Computed values

- deprotonation of [V(OH)(H$_{2}$O)$_{5}$]²⁺ in water to give [V(OH)$_{2}$(H$_{2}$O)$_{4}$]⁺ and H⁺: PBE0-D3(BJ)/SMD//B3LYP-D4 with 12 explicit outer waters (remark: the same calculation in ωB97M-V/SMD missed its lab check; the method's mean absolute error on like measurements is 2.2 log units) acid ionization constant (pK_a) at 25 °C 2.6
- acid dissociation equilibrium [Ru(NH$_{2}$OH)(H$_{2}$O)$_{5}$]³⁺ ⇌ [Ru(NH$_{2}$OH)(OH)(H$_{2}$O)$_{4}$]²⁺ + H⁺ in water, ligand, in any protonation state: hydroxylamine: r2SCAN-D4/SMD//B3LYP-D4 with 12 explicit outer waters (remark: the same calculation in ωB97M-V/SMD missed its lab check; the method's mean absolute error on like measurements is 2.6 log units; a structure keeps a stray imaginary mode) acid ionization constant (pK_a) at 25 °C -3.0
- deprotonation of [MnF(H$_{2}$O)$_{5}$]²⁺ in water to give [MnF(OH)(H$_{2}$O)$_{4}$]⁺ and H⁺: ωB97M-V/C-PCM//B3LYP-D4 with no outer waters and a literature proton hydration energy (remark: the same calculation in ωB97M-V/SMD missed its lab check) acid ionization constant (pK_a) at 25 °C -12.3
- reaction [Cu(C$_{5}$H$_{7}$O$_{2}$)(H$_{2}$O)$_{4}$]⁺(aq) ⇌ [Cu(C$_{5}$H$_{7}$O$_{2}$)(OH)(H$_{2}$O)$_{3}$](aq) + H⁺(aq), ligand, in any protonation state: acetylacetonate: r2SCAN-D4/SMD//B3LYP-D4 with 12 explicit outer waters (remark: the same calculation in ωB97M-V/SMD missed its lab check; the method's mean absolute error on like measurements is 2.6 log units) acid ionization constant (pK_a) at 25 °C 5.1
- acid ionization [Hf(C$_{2}$H$_{3}$O$_{2}$)(OH)$_{3}$(H$_{2}$O)$_{2}$](aq) ⇌ H⁺(aq) + [Hf(C$_{2}$H$_{3}$O$_{2}$)(OH)$_{4}$(H$_{2}$O)]⁻(aq), ligand, in any protonation state: acetate: LC-ωPBE-D3(BJ)/SMD//B3LYP-D4 with no outer waters and a literature proton hydration energy (remark: the same calculation in ωB97M-V/SMD missed its lab check; the method's mean absolute error on like measurements is 4.1 log units) acid ionization constant (pK_a) at 25 °C 8.8
- acid dissociation C$_{6}$H$_{8}$NO$_{6}$⁻ ⇌ C$_{6}$H$_{7}$NO$_{6}$²⁻ + H⁺ in aqueous solution, ligand, in any protonation state: nitrilotriacetate: ωB97M-V/SMD//B3LYP-D4 with no outer waters and a literature proton hydration energy (remark: this method missed its lab check; the method's mean absolute error on like measurements is 3.0 log units) acid ionization constant (pK_a) at 25 °C 2.7, Δ$_{r}$G⦵(25 °C) 15.6 kJ/mol
- the aqueous equilibrium [Cd(NH2OH)(H2O)5]²⁺ ⇌ [Cd(NH2OH)(OH)(H2O)4]⁺ + H⁺, ligand, in any protonation state: hydroxylamine: PBE0-D3(BJ)/SMD//B3LYP-D4 with no outer waters and a literature proton hydration energy (remark: the same calculation in ωB97M-V/SMD missed its lab check; the method's mean absolute error on like measurements is 4.1 log units) acid ionization constant (pK_a) at 25 °C 8.3
- acid ionization [Mo(OH)$_{4}$(H$_{2}$O)$_{2}$](aq) ⇌ H⁺(aq) + [Mo(OH)$_{5}$(H$_{2}$O)]⁻(aq): ωB97M-V/SMD//B3LYP-D4 with no outer waters and a literature proton hydration energy (remark: this method missed its lab check; the method's mean absolute error on like measurements is 4.1 log units) acid ionization constant (pK_a) at 25 °C 7.9, Δ$_{r}$G⦵(25 °C) 44.9 kJ/mol
- the aqueous equilibrium [Ir(OH)2(H2O)4]²⁺ ⇌ [Ir(OH)3(H2O)3]⁺ + H⁺: ωB97M-V/SMD//B3LYP-D4 with 12 explicit outer waters (remark: this method missed its lab check; the method's mean absolute error on like measurements is 1.6 log units) acid ionization constant (pK_a) at 25 °C 1.2, Δ$_{r}$G⦵(25 °C) 7.0 kJ/mol
- the aqueous equilibrium C2H10N2²⁺ ⇌ C2H9N2⁺ + H⁺, ligand, in any protonation state: ethylenediamine: ωB97M-V/SMD//B3LYP-D4 with 12 explicit outer waters plus a DLPNO-CCSD(T) correction found without them (remark: the method's mean absolute error on like measurements is 1.0 log units; a structure keeps a stray imaginary mode) acid ionization constant (pK_a) at 25 °C 8.3
- the aqueous equilibrium [TaO(OH)4(H2O)]⁻ ⇌ [TaO(OH)5]²⁻ + H⁺: PBE0-D3(BJ)/SMD//B3LYP-D4 with 12 explicit outer waters (remark: the same calculation in ωB97M-V/SMD missed its lab check; the method's mean absolute error on like measurements is 2.2 log units) acid ionization constant (pK_a) at 25 °C 7.4
- dissociation C$_{6}$H$_{9}$N$_{3}$O$_{2}$ ⇌ C$_{6}$H$_{8}$N$_{3}$O$_{2}$⁻ + H⁺ in water, ligand, in any protonation state: L-histidinate: r2SCAN-D4/SMD//B3LYP-D4 with no outer waters and a literature proton hydration energy (remark: the same calculation in ωB97M-V/SMD missed its lab check; the method's mean absolute error on like measurements is 3.4 log units) acid ionization constant (pK_a) at 25 °C 12.4